{"formula": "LaNi2ZnAl4", "sg": "Immm", "case": "(103) surface, no spin", "xc": "DFT (r2SCAN)", "surface formation energy [J m-2]": 1.35}
{"formula": "(0001) BaGa₂I₆ surface", "sg": "R3, rhombohedral", "xc": "r2SCAN+rVV10", "surface formation energy [J m-2]": 0.09}
{"formula": "(202̄1) Pd₂SrZn₃ surface", "sg": "P6/mmm, hexagonal", "xc": "DFT (r2SCAN)", "surface formation energy [J m-2]": 1.01}
{"formula": "Ta2Nb3Mo2", "sg": "R-3m", "case": "(20-25) surface", "xc": "DFT (r2SCAN)", "surface formation energy [J m-2]": 2.85}
{"formula": "(022̄1) β-Al₃Y surface", "sg": "R3̄m, rhombohedral", "xc": "DFT (r2SCAN)", "surface formation energy [J m-2]": 1.27}
{"formula": "(010) SSc₃Se₂ surface", "sg": "Immm, orthorhombic", "xc": "DFT (r2SCAN)", "surface formation energy [J m-2]": 0.50}
{"formula": "(011) O₄Ti₂V surface", "sg": "Fdd2, orthorhombic", "xc": "DFT (r2SCAN)", "surface formation energy [J m-2]": 1.50}
{"formula": "(213̄0) 8H-SZn surface", "xc": "r2SCAN+rVV10", "surface formation energy [J m-2]": 0.76}
{"formula": "(201) η6-Cu₅Sn₄ surface", "xc": "DFT (r2SCAN)", "surface formation energy [J m-2]": 0.84}
{"formula": "AlSbI6", "sg": "P21/m", "case": "(210) surface", "xc": "r2SCAN+rVV10", "surface formation energy [J m-2]": 0.11}
{"formula": "(201̄) AsMgPSi surface", "sg": "Cc, monoclinic", "xc": "DFT (r2SCAN)", "surface formation energy [J m-2]": 0.82}
{"formula": "(116) Fe₂LuSi₂ surface", "sg": "I4/mmm, tetragonal", "xc": "DFT (r2SCAN)", "surface formation energy [J m-2]": 1.89}